First-principles data

an O(Hf)2 dangling-bond defect near the a-HfO₂/ML-WS₂ interface (a-HfO₂ side of interface 2, d = 1.2 Å) was studied in r2SCAN+rVV10 (remark: one site in one model; one charge is only metastable; the defect moves or rebonds away from this site; the same calculation in HSE06 missed its lab check), where its CTL (+1/-1) referenced to the VBM of single-layer WS₂ equals -0.20 eV.